Computed values

Nb2PtSi2 in Immm, No. 71 by OFR2 -> formation energy -0.72 eV per atom
Cs2SnCl6 (cesium hexachlorostannate) in I4/mmm, No. 139, initial symmetry P4/mnc by PET-MAD-S 1.6 (machine-learned potential) -> formation energy -1.81 eV per atom
ScTiZr6 in P-6m2, No. 187 by PBEsol -> formation energy 0.00 eV per atom
TaMo2WTe8 in Imm2, No. 44 by HSE06 (remark: doubtful: it includes the strain energy of another functional's geometry) -> formation energy -0.26 eV per atom
Ga5Al3N4P4 in R3m, No. 160 by r²SCAN -> formation energy -0.49 eV per atom
BaPb5 in P6/mmm, No. 191 by mBEEF (remark: doubtful: it includes the strain energy of another functional's geometry) -> formation energy -0.35 eV per atom
Au2Sn3Pb in Pn-3m by PBEsol -> formation energy -0.10 eV per atom
HfZrCo2Pt2Zn2 in P-4m2, No. 115 by r²SCAN (remark: doubtful: it includes the strain energy of another functional's geometry) -> formation energy -0.65 eV per atom